Simulation summary

r2SCAN gives Y2AgAl3 (Cm) a formation enthalpy of -0.50 eV/atom.
HSE06 gives SnGeO4 (Cmmm) a theoretical Eg of 2.93 eV.